Task: estimate the r2SCAN meta-GGA result for Na3Ag2AuF6 (sodium silver gold fluoride) (C2/m) (+1.6% biaxial strain in the (001) plane).
Answer: unit cell dimension a 5.707 angstrom, cell parameter along the b axis 9.864 angstrom, c-axis lattice parameter 6.783 angstrom, calculated density 5.391 g cm⁻³, average distance from each atom to its closest neighbor 2.091 angstrom and minimum distance from Ag to its nearest neighbors 2.071 angstrom

Q: What does r2SCAN meta-GGA give for BiTeF (P63mc) (-1% biaxial strain in the (0001) plane)?
A: The volume is 27.7 A^3/atom.

Q: What does TPSSh give for GaAlBiSb (Cc)?
A: The calculated bandgap is 0.41 eV.

Task: estimate the DFT (PBEsol) result for TaRu5 intermetallic (Cmmm).
Answer: bulk modulus B 311 GPa

Q: What does DFT-LDA give for VCo (Pm-3m)?
A: The electronic DOS in a window of about ±0.2 eV centered on the Fermi energy is 1.584 states/eV per atom, the average Fermi velocity is 2.370 10⁵ m/s, the spin polarisation near the Fermi level is 23.62 % and the largest local spin magnetic moment μ_spin is 0.969 Bohr magnetons.

Q: What does AFQMC give for AlGaCO (Pmm2)?
A: The cohesive energy Ec is 5.311 eV/atom.

Task: estimate the QSGW result for Ge2SSe3 (Cm).
Answer: calculated Eg (direct) 3.329 eV

Task: estimate the HSE06 hybrid DFT result for SnPb5SiC (I-4).
Answer: electronic DOS in a window of about ±0.4 eV centered on the Fermi energy 0.180 states/eV per atom

Q: What does DFT (PBEsol) give for Ca2Sc2O5 (calcium scandium oxide) (P4/mmm)?
A: The formation enthalpy is -3.16 eV/atom.

Q: What does r²SCAN+rVV10 give for W2Cr3Fe (Amm2) (on the lattice of W2Cr3Mo)?
A: The total magnetic moment per atom is 0.48 μB/atom.

Q: What does SevenNet-0 (machine-learned potential) give for Ba2ZrNbO6 (barium zirconium niobium oxide) (Fm-3m)?
A: The Hill shear modulus is 73.24 GPa, the VRH-averaged elastic modulus E is 188.8 GPa, the C11 is 272.7 GPa, the C12 is 86.94 GPa, the C44 is 62.44 GPa and the ν (Hill average) is 0.289.

Task: estimate the EAM (force field) result for PtAg3 intermetallic (Pm-3m) (+2% uniaxial strain along [001]).
Answer: elastic strain energy 1.377 meV/atom and uniaxial stress σ (positive in tension) 1.376 GPa

Q: What does PET-OMAD-S (machine-learned potential) give for CSi3 (P2/m)?
A: The volume is 13.5 A^3/atom.

Task: estimate the PET-MAD-S 1.6 (machine-learned potential) result for KAgNaIrH6 (F-43m).
Answer: volume 11.3 A^3/atom

Task: estimate the r2SCAN meta-GGA result for CaIn2SiGe (C2/m).
Answer: formation enthalpy -0.29 eV/atom

Q: What does HSE12 give for Ta2Co2Ir3Rh intermetallic (Fmmm) (remark: without LO-TO splitting)?
A: The highest-frequency Γ mode without LO–TO splitting is 272 cm⁻¹.